DFT results

monoclinic V3Te4Se2 (Cm) was studied in MACE-MPA-0 (machine-learned potential) (remark: doubtful: it includes the strain energy of another functional's geometry), where its ΔH_mix relative to VTe2 (C2/m) and VSe2 (C2/m) equals -1.165 meV/atom.